a (10-10)-oriented hexagonal Laves phase TaCr2 surface (12.6 Å thick layer) was studied in PBEsol (remark: doubtful), where its mean nearest-neighbour (NN) spacing equals 2.483 Å, its separation of the film's two opposite outermost atomic planes equals 11.13 Å and its minimum interatomic distance equals 2.220 Å.

Within PBE, a (110)-oriented NbWCr2N2 surface in No. 99 (8.5 Å thick layer) (remark: doubtful) is found to have a mean nearest-neighbour (NN) spacing of 2.029 Å, a separation of the film's two opposite outermost atomic planes of 6.901 Å and a minimum interatomic distance of 1.950 Å.

Within PBEsol, the (110) surface of zinc-blende GaP in F-43m (13.5 Å film) is found to have a mean nearest-neighbour (NN) spacing of 2.337 Å, a separation of the film's two opposite outermost atomic planes of 11.95 Å and a minimum interatomic distance of 2.317 Å.

Within r²SCAN, a (010)-oriented TaVO5 surface in No. 11 (9.3 Å thick layer) is found to have a mean nearest-neighbour (NN) spacing of 1.787 Å, a separation of the film's two opposite outermost atomic planes of 8.533 Å and a minimum interatomic distance of 1.597 Å.

a (001)-oriented Cu surface (10.9 Å thick layer) was studied in PBE, where its mean nearest-neighbour (NN) spacing equals 2.543 Å, its separation of the film's two opposite outermost atomic planes equals 9.002 Å and its minimum interatomic distance equals 2.531 Å.

Within LDA, a (11-20)-oriented LiNbO3-type LiTaO3 surface (7.6 Å thick layer) is found to have a mean nearest-neighbour (NN) spacing of 1.888 Å, a separation of the film's two opposite outermost atomic planes of 7.426 Å and a minimum interatomic distance of 1.786 Å.

a (11-20)-oriented MgReN2 surface in No. 194 (5.8 Å thick layer) was studied in r²SCAN, where its mean nearest-neighbour (NN) spacing equals 2.011 Å, its separation of the film's two opposite outermost atomic planes equals 4.572 Å and its minimum interatomic distance equals 1.924 Å.

a (10-10)-oriented RuNi2Si6 surface in No. 164 (13.3 Å thick layer) was studied in PBEsol, where its mean nearest-neighbour (NN) spacing equals 2.319 Å, its separation of the film's two opposite outermost atomic planes equals 12.01 Å and its minimum interatomic distance equals 2.216 Å.

The (11-20) surface of GaAlAsSb in P3m1 (6.3 Å film) was studied in r²SCAN, where its mean nearest-neighbour (NN) spacing equals 2.485 Å, its separation of the film's two opposite outermost atomic planes equals 4.851 Å and its minimum interatomic distance equals 2.407 Å.

Within PBE, a (010)-oriented HfVO4 surface in No. 65 (10.0 Å thick layer) is found to have a mean nearest-neighbour (NN) spacing of 1.951 Å, a separation of the film's two opposite outermost atomic planes of 9.004 Å and a minimum interatomic distance of 1.834 Å.

Within r²SCAN, the (0001) surface of LiHg3 in P63/mmc (9.6 Å film) (remark: doubtful) is found to have a mean nearest-neighbour (NN) spacing of 2.994 Å and a minimum interatomic distance of 2.892 Å.

a (11-20)-oriented AuYS2 surface in No. 156 (4.4 Å thick layer) was studied in PBE (remark: doubtful: the cells may differ in a second way, such as a distortion that only some of them made, so their differences needn't come from the stated change), where its mean nearest-neighbour (NN) spacing equals 2.455 Å and its minimum interatomic distance equals 2.374 Å.

a (001)-oriented pyrite-type AuSb2 surface (10.2 Å thick layer) was studied in PBE, where its mean nearest-neighbour (NN) spacing equals 2.747 Å, its separation of the film's two opposite outermost atomic planes equals 8.142 Å and its minimum interatomic distance equals 2.723 Å.

a (11-20)-oriented WSiC2 surface in No. 156 (6.2 Å thick layer) was studied in PBEsol, where its mean nearest-neighbour (NN) spacing equals 1.877 Å, its separation of the film's two opposite outermost atomic planes equals 5.024 Å and its minimum interatomic distance equals 1.769 Å.

Within PBEsol, the (100) surface of Li2Sr2CTe in Pmn21 (4.1 Å film) is found to have a mean nearest-neighbour (NN) spacing of 2.411 Å, a separation of the film's two opposite outermost atomic planes of 3.141 Å and a minimum interatomic distance of 2.123 Å.

Within PBEsol, a (110)-oriented NbNiSi surface in No. 216 (6.0 Å thick layer) is found to have a mean nearest-neighbour (NN) spacing of 2.370 Å, a separation of the film's two opposite outermost atomic planes of 4.093 Å and a minimum interatomic distance of 2.324 Å.